Calculated properties

crystal; symmetry; system; theory; remark; mean transverse strain [%]
tetragonal spinel NbZnLiO4; -; uniaxial [001] strain of +0.8%; PBEsol; -; -0.275
tetragonal Fe2Sr3O5Br2; I4/mmm, #139; uniaxial [001] strain of +1.5%; PBE+D3(BJ); -; -0.172
hexagonal MoB2; P6_3/mmc, #194; uniaxial [1-100] strain of +0.75%; r2SCAN; -; -0.134
orthorhombic NiMnGe; -; uniaxial [010] strain of +3.6%; PBE; doubtful; -1.443